{"compound": "Mg2SnO3", "space_group": "#10", "method": "rSCAN", "R(589 nm) [%]": 21.44, "n(589 nm)": 2.642, "imaginary refractive index (589 nm)": 0.433, "n(193 nm)": 1.944, "imaginary refractive index (193 nm)": 1.012}
{"compound": "BaAu2Al2", "space_group": "#12", "system": "under 0.5 GPa", "method": "rMS-RPBEl", "R(589 nm) [%]": 68.42, "n(589 nm)": 1.472, "imaginary refractive index (589 nm)": 3.540, "n(193 nm)": 1.042, "imaginary refractive index (193 nm)": 1.722}
{"compound": "Mg4TaAg5", "space_group": "#123", "method": "WC", "R(589 nm) [%]": 70.60, "n(589 nm)": 1.976, "imaginary refractive index (589 nm)": 4.246, "n(193 nm)": 1.031, "imaginary refractive index (193 nm)": 1.423}
{"compound": "TiW2S2Se4", "space_group": "#156", "method": "rev-vdW-DF2", "R(589 nm) [%]": 39.59, "n(589 nm)": 4.230, "imaginary refractive index (589 nm)": 0.808, "n(193 nm)": 1.552, "imaginary refractive index (193 nm)": 2.030}
{"compound": "3R graphite (carbon)", "method": "rev-vdW-DF2", "R(589 nm) [%]": 28.12, "n(589 nm)": 2.578, "imaginary refractive index (589 nm)": 1.243, "n(193 nm)": 0.938, "imaginary refractive index (193 nm)": 0.428, "experiment": "C (diamond, Fd-3m): refractive index 2.41 (at 600 nm)"}
{"compound": "SrCuSF", "space_group": "#129", "system": "uniaxial ε_[001] = -3.6%, ε⊥ = 0", "method": "HSE06+BSE", "R(589 nm) [%]": 17.85, "n(589 nm)": 2.463}
{"compound": "Cu2HgSnS2Se2", "space_group": "#1", "method": "r2SCAN", "R(589 nm) [%]": 29.67, "n(589 nm)": 2.984, "imaginary refractive index (589 nm)": 1.049, "n(193 nm)": 2.071, "imaginary refractive index (193 nm)": 1.620}
{"compound": "In4Al2NAs5", "space_group": "#156", "system": "under 1.5 GPa", "method": "r2SCAN", "R(589 nm) [%]": 29.82, "n(589 nm)": 3.368, "imaginary refractive index (589 nm)": 0.343, "n(193 nm)": 1.436, "imaginary refractive index (193 nm)": 2.464}
{"compound": "In3Ga5As7Sb", "space_group": "#6", "method": "mBEEF", "R(589 nm) [%]": 38.62, "n(589 nm)": 4.038, "n(193 nm)": 1.224, "imaginary refractive index (193 nm)": 2.457}
{"compound": "Ca4WSnO8", "space_group": "#123", "method": "PBEsol", "R(589 nm) [%]": 10.53, "n(589 nm)": 1.902, "imaginary refractive index (589 nm)": 0.285, "n(193 nm)": 2.218, "imaginary refractive index (193 nm)": 0.974}
{"compound": "Ti3Pd2PtGe2Si", "space_group": "#38", "method": "SCAN", "R(589 nm) [%]": 44.29, "n(589 nm)": 3.387, "imaginary refractive index (589 nm)": 2.252, "n(193 nm)": 1.675, "imaginary refractive index (193 nm)": 2.084}
{"compound": "Mn7Ru", "space_group": "#139", "method": "PBEsol", "remark": "not the ground state; doubtful", "R(589 nm) [%]": 66.42, "n(589 nm)": 3.764, "imaginary refractive index (589 nm)": 4.705, "n(193 nm)": 0.739, "imaginary refractive index (193 nm)": 2.389}